Task: estimate the DFT (r2SCAN) result for GeN in Pbca.
Answer: heat of formation -0.1 eV per atom